Simulation summary

| Formula | Symmetry | Functional | Result |
|---|---|---|---|
| orthorhombic TiCrSi2 (titanium chromium silicide) | Pbam | r²SCAN | worst-axis ρ0λ 33.1 ×10⁻¹⁶ Ω m² |
| La3CuAl3Ge2 | P-62m | r²SCAN | worst-axis ρ0λ 33.7 ×10⁻¹⁶ Ω m² |
| tetragonal MnCo2AuN (manganese cobalt gold nitride) | P4/mmm | r²SCAN | worst-axis ρ0λ 23.4 ×10⁻¹⁶ Ω m²; transport spin polarization Pt 14 % |
| monoclinic PdPt3B2 (palladium platinum boride) | Pm | r²SCAN | worst-axis ρ0λ 20.1 ×10⁻¹⁶ Ω m² |